Computed values

Task: estimate the LDA on r2SCAN+rVV10 geometries result for a freestanding HfO2 membrane with (001) faces and 6 cation layers, derived from the monoclinic P21/c polymorph (2×1 cell, bare, doped with 1 La for Hf and 1 interstitial H per 53 Å² cell, dopants in the second cation layer) (remark: the same calculation in r2SCAN+rVV10 missed its lab check; includes a lasting rearrangement of the host; includes a move of the H to the surface).
Answer: segregation energy, E(La at site) − E(La at slab centre) -0.768 eV per La